Computed values

With r2SCAN+rVV10, we obtain for the reaction Si-H + CH3OH → Si-OCH3 + H2 of one molecule with one Si-H bond in amorphous hydrogenated silicon with 10 at.% hydrogen content (simulated as H<sub>12</sub>Si<sub>108</sub>) (at one 1.5 Å bond picked for a low transition state, with the attacked Si bonded to H at 1.50, Si at 2.35, Si at 2.45 and Si at 2.49 Å, and the leaving H to 1 Si, at the transition state) (remark: a learned potential made the glass; other bonds change too) an imaginary wavenumber with the rest of the glass held still of 111 cm-1, a distance from the attacked Si to the leaving H of 2.29 Å, a distance from the attacked Si to the molecule's O of 1.89 Å, a distance from the molecule's O to the transferred H of 1.03 Å and a distance from the leaving H to the transferred H of 1.30 Å.
With r2SCAN+rVV10, we obtain for the reaction Si-N + H2 → Si-H + H-N of one molecule with one Si-N bond in hydrogenated amorphous silicon carbonitride (SiCN:H) with 21% H (modelled as Si46N32C26H28) (at one 1.84 Å bond picked for a low product, with the attacked Si bonded to 1 N and 3 C, and the leaving N to 3 Si at angles of 84° and 132° to the bond, at the transition state) (remark: the glass is a bond-switching model) an imaginary wavenumber with the rest of the glass held still of 1211 cm-1, a distance from the attacked Si to the leaving N of 2.19 Å, a distance from the attacked Si to the molecule's attacking H of 1.78 Å, a distance from the molecule's attacking H to the transferred H of 0.93 Å and a distance from the leaving N to the transferred H of 1.45 Å.